Simulation summary

r²SCAN predicts that RhCu3 (space group Pmm2) has a phonon-limited resistivity at 300 K of 9.1 μΩ cm.

GGA-PBEsol predicts that Ti3MoCN (space group #44) has a phonon-limited resistivity at 300 K of 35.8 μΩ cm.

r²SCAN gives Ru4Al3Si (space group Pmmm) a phonon-limited resistivity at 300 K of 8.0 μΩ cm.

GGA-PBEsol gives Hf4InAl (space group #187) a phonon-limited resistivity at 300 K of 54.4 μΩ cm.

r²SCAN predicts that HfAg5 (space group #189) has a phonon-limited resistivity at 300 K of 22.0 μΩ cm.

GGA-PBEsol gives Ti2WSi2 (space group P4/mbm) a phonon-limited resistivity at 300 K of 31.2 μΩ cm.

GGA-PBEsol predicts that Ti2BP (space group #194) has a phonon-limited resistivity at 300 K of 16.1 μΩ cm.

GGA-PBEsol gives Ti2CAs (space group #194) a phonon-limited resistivity at 300 K of 26.8 μΩ cm.

r²SCAN predicts that MgRh2B2 (space group I4/mmm) (on the lattice of MgCo2B2) has a phonon-limited resistivity at 300 K of 7.8 μΩ cm.

r²SCAN predicts that LaYGaIn (space group #216) has a phonon-limited resistivity at 300 K of 32.2 μΩ cm.

r²SCAN predicts that Ti2ZnAl (space group #123) has a phonon-limited resistivity at 300 K of 27.3 μΩ cm.

r²SCAN gives Li2B (space group R-3m) a phonon-limited resistivity at 300 K of 12.4 μΩ cm.

GGA-PBEsol gives Ba2Al3Ag (space group #166) a phonon-limited resistivity at 300 K of 40.8 μΩ cm.

r²SCAN predicts that Sc2Rh6B (space group #225) has a phonon-limited resistivity at 300 K of 11.8 μΩ cm.

r²SCAN gives NiAs-type TiAs (4 GPa) a phonon-limited resistivity at 300 K of 32.2 μΩ cm.

r²SCAN gives VTa3CN3 (space group #156) (lattice parameters set to VW3CN3 values) a phonon-limited resistivity at 300 K of 27.1 μΩ cm.

r²SCAN gives Zr2GeN (space group #194) a phonon-limited resistivity at 300 K of 24.8 μΩ cm.

GGA-PBEsol predicts that Rh2IrAl3 (space group #123) has a phonon-limited resistivity at 300 K of 5.0 μΩ cm.

r²SCAN gives Mg3Ga (space group Pm-3m) a phonon-limited resistivity at 300 K of 8.1 μΩ cm.

GGA-PBEsol gives MgAuPtAl (space group F-43m) (on the lattice of MgRhPtAl) a phonon-limited resistivity at 300 K of 6.1 μΩ cm.

r²SCAN gives WV3N4 (space group #25) (lattice parameters set to WMo3N4 values) a phonon-limited resistivity at 300 K of 25.6 μΩ cm.

GGA-PBEsol predicts that MgAl4 (space group #87) has a phonon-limited resistivity at 300 K of 4.2 μΩ cm.

GGA-PBEsol gives Sr2Au (space group Fm-3m) a phonon-limited resistivity at 300 K of 54.5 μΩ cm.

r²SCAN predicts that Mg3Rh2Au (space group Cmmm) (on the lattice of Mg3Rh2Ni) has a phonon-limited resistivity at 300 K of 3.9 μΩ cm.